Calculated properties

Formula & Symmetry & Case & Theory & Result \\
\hline
NiCo2Ti3SiGe2 & Pm, No. 6 & - & vdW-DF-cx & density of states within about 0.4 eV of the Fermi level 0.790 states/eV per atom \\
ordered Mg0.5Zn0.5O & - & film with its surfaces parallel to the (11-20) planes, ~8 Å thick ({110} of the parent cubic lattice), outermost Mg replaced by Ge & GGA-PBE & electron affinity 3.49 eV \\